Simulation summary

We ran DFT (PBE) on AlNbN2 (R-3m) (remark: doubtful: it includes the strain energy of another functional's geometry) and found that its formation enthalpy is -1.10 eV per atom.

When Ti2Zn3Rh3 (Fmmm) is calculated with DFT (PBEsol), the volumetric mass density is 9.017 g cm⁻³, the average nearest-neighbor distance is 2.597 angstrom, the lattice parameter a is 6.461 angstrom, the b is 8.136 angstrom, the c-axis lattice parameter is 8.416 angstrom and the average distance between Rh and its 12 nearest neighbours is 2.725 angstrom.

When Se substituting for As (12-fold site) in K5Sr2As3 (Fmmm) (1 in 9) is calculated with DFT (PBE), the lattice parameter a is 7.726 angstrom, the b is 7.716 angstrom, the c-axis lattice parameter is 24.90 angstrom, the avg. dopant–NN distance (12 neighbors) is 3.759 angstrom and the relative change in volume per atom is 0.577 %.

We ran r²SCAN+SOC on the Ga_B defect in Mo3B2 (P4/mbm) (substituted fraction x = 1/12) (remark: doubtful: it includes the strain energy of another functional's geometry) and found that its substitutional energy is 2.07 eV.

When the V_Pt^{0} defect (next to 3 S and 3 Te) in ordered PtS1.5Te0.5 (P3m1) (24 atoms per supercell) is calculated with PBE+D3(BJ), the average outward relaxation of the first-neighbor shell around the defect is -0.087 angstrom and the largest host-atom relaxation distance is 0.428 angstrom.

When GaAlAsSb (P3m1) is calculated with DFT (r2SCAN), the calculated electronic band gap is 0.83 eV.

We ran HSEsol on ordered Hg0.5Zn0.5S (P3m1) and found that its calculated widest band gap in the vicinity of the Fermi level is 0.915 eV and its calculated energy gap between occupied and unoccupied states is 0.915 eV.

When a (100)-oriented Y2Pd2Pb surface (P4/mbm) (slab thickness = 3.9 Å) is calculated with PET-OMAD-S (machine-learned potential), the surface formation energy is 1.25 J/m2.

When a (111)-oriented RuAg2 surface (Fm-3m) (slab thickness = 14.4 Å) is calculated with DFT (PBE), the electron work function is 4.81 eV.

When a (11-20)-oriented PbSiC2 surface (P3m1) (slab thickness = 6.8 Å) is calculated with rSCAN, the electron affinity (EA) is 4.75 eV.

When the Zr_Sc defect (site 2 of 2) in Sc2GaAlO6 (R3) (substituted fraction x = 1/8) is calculated with DFT (PBEsol), the lattice parameter a is 5.114 angstrom, the c-axis lattice parameter is 13.81 angstrom, the avg. dopant–NN distance (6 neighbors) is 2.126 angstrom and the relative change in volume per atom is 0.971 %.

When a (010)-oriented chalcostibite-type CuSbSe2 surface (slab thickness = 8.1 Å) is calculated with DFT (PBE), the average nearest-neighbor distance is 2.439 angstrom, the slab thickness between the outermost nuclei is 6.831 angstrom and the shortest nearest-neighbor distance is 2.372 angstrom.

We ran MACE-MPA-0 (machine-learned potential) on the V_Si^{0} defect (site 1 of 2) in ordered Ge0.25Si0.75O2 (Cmmm) (24-atom cell, chemical potentials of the pure elements) and found that its formation energy is 13.46 eV.

When Ru2Rh (C2/m) is calculated with DFT (PBEsol), the calculated electronic band gap is 0.00 eV.

We ran DFT (PBEsol) on a (010)-oriented ordered Hf0.5Zr0.5O2 surface (Pmmn) (slab thickness = 7.1 Å) and found that its surface formation energy is 1.14 J/m2.

When a nanosheet of GeS2 (P42/nmc) (2-layer slab) is calculated with r²SCAN+rVV10, the VBM depth below vacuum is 5.91 eV.

We ran DFT (PBEsol) on Cs2Mg2Br3I3 (Pm) and found that its formation enthalpy is -1.64 eV per atom.

We ran PW91 on a (100)-oriented MoNi3 surface (Pmmn) (slab thickness = 8.5 Å) and found that its electron work function is 4.81 eV.

We ran DFT (LDA) on a (100)-oriented CrNbO4 surface (I-4m2) (slab thickness = 7.7 Å) and found that its VBM depth below vacuum is 5.12 eV.

When the V_Mo^{0} defect in Mg2TaMoO6 (R3) (40-atom cell, chemical potentials of the pure elements) is calculated with PW91 (remark: not the ground state; doubtful: it includes the strain energy of another functional's geometry), the formation energy is 0.51 eV.

When Al3PAs2 (I-4m2) is calculated with DFT (r2SCAN), the lattice parameter a is 3.966 angstrom and the c-axis lattice parameter is 16.82 angstrom.

We ran HSE06@PBE on a (11-20)-oriented ordered Ga0.5Al0.5N surface (P3m1) (slab thickness = 7.9 Å) and found that its calculated direct gap E_g,dir is 3.287 eV.

When the Au_Pt defect in Pt2Ga3 (P-3m1) (substituted fraction x = 1/12) is calculated with DFT (PBE) (remark: doubtful: it includes the strain energy of another functional's geometry), the substitutional energy is 1.06 eV.

We ran DFT (PBE) on the As_Se defect in HfReS2Se2 (P-6m2) (at a (0001) biaxial strain of +2.4% (ordered structure's axes), site fraction 1/8) and found that its electronic density of states near the Fermi level (within about 0.4 eV) is 0.442 states/eV per atom.

When a neutral N vacancy (site 2 of 2) in beta-Ge3N4 (P63/m) (28-atom cell, N-rich) is calculated with DFT (PBEsol), the formation energy is 2.93 eV.

We ran DFT (LDA) on the Y_Ga^{0} defect (site 2 of 2) in GaY2N3 (P3m1) (36-atom cell, chemical potentials of the pure elements) (remark: doubtful: it includes the strain energy of another functional's geometry) and found that its formation energy is -4.07 eV.

When a film with its surfaces parallel to the (001) planes of TiGe2 (ca. 11 Å thick, outermost titanium exchanged for niobium) is calculated with DFT (PBEsol), the calculated electronic band gap is 0.00 eV.

We ran DFT (LDA) on a (100)-oriented SnPbSeTe surface (P4/nmm) (slab thickness = 6.6 Å) and found that its electron affinity (EA) is 4.33 eV.

We ran DFT (PBE) on NaInF4 (R-3m) and found that its cell volume per atom is 13.4 Å3/atom.

We ran PBE+D3(BJ) on ordered In0.5Ga0.5Se (Pm) and found that its average electron effective mass is 0.09 m_0.

We ran PBE+D3(BJ) on InGaSSe (Cm) and found that its cell volume per atom is 25.3 Å3/atom.

We ran MACE-MPA-0 (machine-learned potential) on a (110)-oriented Sc2Ta2GaAs surface (F222) (slab thickness = 6.8 Å) and found that its surface formation energy is 1.44 J/m2.